- PbTa3C (No. 63): LDA average DOS within approximately ±0.2 eV of the Fermi level 0.558 states/eV per atom
- Bi3Se4 (No. 166), (0001)-plane biaxial strain: -2%: mBEEF average DOS within approximately ±0.2 eV of the Fermi level 0.430 states/eV per atom
- VInCd2As4 (No. 82), (001)-plane biaxial strain: +1.5%: rSCAN average DOS within approximately ±0.2 eV of the Fermi level 0.090 states/eV per atom
- Al5RhZr (No. 123), (100)-plane biaxial strain: -0.8%: r2SCAN average DOS within approximately ±0.2 eV of the Fermi level 0.293 states/eV per atom, energy difference ΔE with respect to the unstrained lattice 2.115 meV/atom, mean in-plane stress σ∥ (positive = tensile) -2.413 GPa
- MoCrC2 (No. 187): r2SCAN average DOS within approximately ±0.2 eV of the Fermi level 0.256 states/eV per atom, ⟨vF⟩ 4.299 10⁵ m/s, Voigt–Reuss–Hill shear modulus 241.9 GPa, VRH-averaged elastic modulus E 591.5 GPa, elastic stiffness constant C11 617.4 GPa, elastic stiffness constant C12 208.3 GPa
- CuLaGe (No. 187): vdW-DF3-opt1 average DOS within approximately ±0.2 eV of the Fermi level 0.631 states/eV per atom, ⟨vF⟩ 2.724 10⁵ m/s
- Tl2SrAs2 (No. 166): HSE06 average DOS within approximately ±0.2 eV of the Fermi level 0.029 states/eV per atom
- NiVBaP2 (No. 119), (001)-plane biaxial strain: -1%: PBEsol average DOS within approximately ±0.2 eV of the Fermi level 0.491 states/eV per atom, DOS spin polarization near EF 48.96 %, maximum site-projected spin moment 0.916 μ_B, MCA energy (positive for easy-axis anisotropy) -0.001 meV/atom, magnetocrystalline anisotropy energy density (positive for an easy axis) -0.010 MJ/m³, orbital moment m_orb of the most strongly magnetic element -0.004 μ_B
- Cu4Au3Si (No. 123), under 9 GPa pressure: PBEsol average DOS within approximately ±0.2 eV of the Fermi level 0.295 states/eV per atom
- VRe (Imma): vdW-DF3-opt1 average DOS within approximately ±0.2 eV of the Fermi level 0.551 states/eV per atom, ⟨vF⟩ 5.725 10⁵ m/s
- Sn2Cu2Ca (No. 129): LDA average DOS within approximately ±0.2 eV of the Fermi level 0.414 states/eV per atom
- AlGaFe (No. 47): r2SCAN average DOS within approximately ±0.2 eV of the Fermi level 0.344 states/eV per atom, ⟨vF⟩ 6.363 10⁵ m/s, DOS spin polarization near EF 5.50 %, maximum site-projected spin moment 1.651 μ_B